Formula & Space group & Method & Result \\
\hline
BaLaAgSe3 & Cmcm & r2SCAN+rVV10 & main component V$_{zz}$ of the EFG tensor at La 3.12 ×10²¹ V/m²; η of the EFG at La 0.24; La NQCC (absolute value) 15.5 MHz; highest NQR transition frequency for La 3.31 MHz \\
Ti3Mn2Al & P4/mmm & r2SCAN & main component V$_{zz}$ of the EFG tensor at Mn 2.01 ×10²¹ V/m²; η of the EFG at Mn 0.00; Mn NQCC (absolute value) 16.0 MHz; highest NQR transition frequency for Mn 4.80 MHz; main component V$_{zz}$ of the EFG tensor at Al -0.81 ×10²¹ V/m²; η of the EFG at Al 0.00 \\